DFT results

## ZnP2 (Pna21)
PBEsol+D3(BJ) results
lowest optical phonon at the zone centre (negative if imaginary): 83.06 cm⁻¹

## VRu₃ (P6₃/mmc, No. 194), (0001) slab, film 6.3 angstroms in thickness
HISS results
theoretical band gap: 0.00 eV

## ScZrFeSi₂ (C2/m, No. 12)
r2SCAN+rVV10 results
formation energy: -0.77 eV/atom

## BaRhAl6 (P4/mmm), neutral Ba vacancy, 32-atom cell, from the pure elements
SCAN+rVV10 results
remark: doubtful: it includes the strain energy of another functional's geometry
formation energy: 3.39 eV

## RuCoCu₂ (P4/mmm, No. 123), (110) slab, film 3.5 angstroms in thickness
PBEsol+SOC results
net magnetic moment: 0.74 μB/atom

## La₂ScRh₄Si₃ (C222, No. 21), Ag_Rh center (site 2 of 3), 1 out of 12
DFT (PBEsol) results
density of states within about 0.4 eV of the Fermi level: 0.628 states/eV per atom

## SnZnTe₂, neutral Va_Te center (next to 3 Sn) in a sheet, 36 atoms per supercell
HSE06 hybrid DFT results
remark: doubtful
ionization energy: 5.71 eV

## B2 FeSi, Ni_Fe center, 1 out of 16
r2SCAN meta-GGA results
spin polarisation near the Fermi level: 20.65 %
net spin moment of the cell: 2.13 μB
largest spin moment on one atom: 0.493 μB